Compound; Symmetry; Theory; Remark; Formation energy from the elements [eV atom⁻¹]
Zr4N3; R-3m; r2SCAN+SOC; doubtful: it includes the strain energy of another functional's geometry; -1.7